DFT results

Task: estimate the r2SCAN+rVV10 result for Ti-doped antipolar orthorhombic Pbca ZrO2 with 6.25% of the cation sites occupied by Ti (zero external stress, random alloy modelled by one Zr30Ti2O64 SQS).
Answer: mean Bader charge on Ti atoms 2.36 e, mean Bader charge on Zr atoms 2.69 e and mean Bader charge on O atoms -1.33 e

Task: estimate the hybrid DFT (HSE06) result for the O self-interstitial in corundum (Al2O3) (charge +1, spin 1/2, about C1 symmetry, nucleus: Al with 6 O at 1.75 to 1.94 Å, 1.76 Å from the atom with the most spin).
Answer: ²⁷Al quadrupolar coupling constant -12.3 MHz, EFG asymmetry (Vxx − Vyy)/Vzz 0.21, atomic spin population (Voronoi partitioning) -0.006 electrons, PAW-sphere s spin population of the atom -0.003 electrons, PAW-sphere p spin population of the atom -0.004 electrons and Nd↑ − Nd↓ in the atom's PAW sphere -0.001 electrons

Q: What does DFT (LDA) give for Pca2₁ ZrO2 ((001) film, biaxial strain ε = -2%, uniform switching, oxygen passing through the cation planes via the Pbcm structure) (remark: not checked against measurements)?
A: The Psp (half the switching charge along c) is 65.6 μC/cm².

Task: estimate the DD-PBE0 on HSE06 geometries result for a substitutional C impurity at the O site in ordered Hf0.5Zr0.5O2 in #7 (polar orthorhombic phase, Hf and Zr in alternate (001) planes, charge +3, spin 1/2, on the O site with 2 Hf and 2 Zr at a mean 2.19 Å, about C1 symmetry, nucleus: Hf with 7 O at 2.03 to 2.25 Å, 3.2 Å from the atom with the most spin).
Answer: atomic spin population (Voronoi partitioning) 0.012 electrons

Q: What does DFT (r2SCAN) give for the F dopant at the O site of amorphous In-Ga-O with cation ratio In:Ga = 1:1 (site average, EF at the conduction-band edge, referenced to ½F2 and ½O2) (remark: a learned potential made the glass; not checked against measurements; some sites trap no further electrons)?
A: The charged-state formation energy (q = +1) is -0.89 eV.

Task: estimate the ωB97X-D3(BJ) result for gaseous SnF2Cl2 (name: dichlorodifluorotin).
Answer: ZPE correction 0.180 eV, lowest normal-mode frequency (harmonic) 102 cm^-1 and highest harmonic frequency 672 cm^-1

Task: estimate the ωB97M-V/SMD//B3LYP-D4 with no outer waters and a literature proton hydration energy result for the aqueous-phase deprotonation step [Zr(C2H4NO2)(OH)3(H2O)] → [Zr(C2H4NO2)(OH)4]⁻ + H⁺ (ligand, in any protonation state: glycinate) (remark: this method missed its lab check; the method's mean absolute error on like measurements is 4.1 log units).
Answer: acid ionization constant (pK_a) at 25 °C 6.9 and standard molar Gibbs energy of reaction at 25 °C 39.1 kJ/mol

Q: What does r2SCAN-D4//ωB97X-D3(BJ) give for the gas-phase ion-pair formation e⁻ + BMe2(NHMe) → BMe(NHMe)⁺ + CH3⁻ + e⁻ (remark: not checked against measurements)?
A: The thermochemical threshold at 0 K is 10.17 eV.

Task: estimate the CCSD(T)//ωB97X-D3(BJ) result for the dissociative (e,2e) reaction of gas-phase InF2 leading to neutral InF and the F⁺ ion (remark: not checked against measurements).
Answer: thermochemical threshold at 0 K 19.83 eV

Task: estimate the r2SCAN+rVV10 with HSE06 band edges result for an interstitial Ar atom in rhombohedral GeTe (μi = μi(pure element) for every species) (remark: a lower state may be missing; the guest may have taken a host atom's site; not checked against measurements).
Answer: defect formation energy E^f for a mid-gap Fermi level 2.78 eV and favoured charge state with the Fermi energy at the middle of the band gap 0.00 e

Task: estimate the r2SCAN+rVV10//rev-vdW-DF2 result for the reaction W(OH)F4* + H* → WF4* + H2O* on W(110) (remark: the same calculation in rev-vdW-DF2 missed its lab check; the saddle is only one stage's, and another may be higher; DFT didn't follow the whole path).
Answer: transition-state energy relative to the separately adsorbed reactants 1.96 eV

Q: What does r2SCAN + T-matrix and Boltzmann transport give for a substitutional Cl impurity at the N site in wurtzite GaN (charge state +2, free-carrier scattering neglected, defect concentration 1 × 10²⁰ cm⁻³, directionally averaged) (remark: this method missed its lab check on dopants that give free carriers)?
A: The κ_lat at 300 K with the defects modeled as pure mass disorder is 227 W/m-K.

Q: What does r2SCAN ΔSCF on r2SCAN+rVV10 geometries give for a C atom (in CCl2; bonded to 2 Cl) of reacted CCl4 (split into CCl2 (on Cu) and 2 × Cl (on Cu)) on adsorbate-free Cu(111) (surface concentration Γ = 1.14 nm⁻²) (remark: its lab check passed, but had no case like this; other products may be lower)?
A: The C 1s binding energy (referenced to the Fermi level, calibrated to one measured line) is 284.09 eV.

Task: estimate the DFT (r2SCAN) result for an O atom (bonded to 1 In, 1 Ga and 1 Zn; 3.03 Å from the defect) at an O vacancy (charge 0; the missing O was bonded to 1 In, 1 Ga and 1 Zn; nearest metals Zn at 1.4 Å, Ga at 1.7 Å, In at 1.9 Å, Zn at 2.8 Å and Zn at 3.4 Å) in low-density a-InGaZnO4 model with ρ = 5.53 g·cm⁻³ (remark: not checked against measurements; a learned potential made the glass; with the core hole its sign may differ).
Answer: initial-state O 1s core-level shift (CLS) from the mean O binding energy in the defect-free film -0.41 eV and O 1s binding energy shift in the initial-state approximation, relative to the same atom without the defect 0.08 eV

Task: estimate the r2SCAN+rVV10 result for a gain peak (mostly the antisymmetric N-H stretch of NH2 bonded to Si) in the infrared difference spectrum (after less before, reacting groups only, field normal to the surface, 20 cm-1 line width) of the step N-H* + SiMe3(NMe2) → N-SiMe3* + HNMe2 on (2×1)-reconstructed Si(100) surface with each dimer capped by one NH2 and one H and all NH2 on the same side of the row (1.2 nm² supercell) (remark: the product may have lower forms).
Answer: wave number (harmonic) 3549 cm^-1

Q: What does PBEsol on r2SCAN+rVV10 geometries give for a short-circuited Al(111)/Hf0.5Zr0.5O2(001)/Al(111) capacitor with a polar Pca2_1 film (8-cation-plane slab with ordered cations, fcc Al epitaxially strained to the slab, atomically abrupt contacts, no domain walls, zero of polarization at cubic fluorite) (remark: the same calculation in r2SCAN+rVV10 missed its lab check; the electrode is strained by up to 6.9%; includes any change in the interface's bonding)?
A: The ΔφBn on switching P from pointing toward the electrode to pointing away from it is -0.02 eV.